First-principles data

triclinic In3AlGa2P5As (P1) was studied in HSE06@PBE, where its theoretical band gap equals 1.44 eV.